DFT results

Cl at the Σ19 (331) symmetric tilt grain boundary about [1-10] in fcc Cu (areal solute density 0.9 atoms/nm²) was studied in DFT-PBEsol (remark: the same calculation in r2SCAN missed its lab check), where its ΔE_seg of the lowest-energy segregation site vs. the most stable bulk Cu site (negative = favourable) equals -0.91 eV.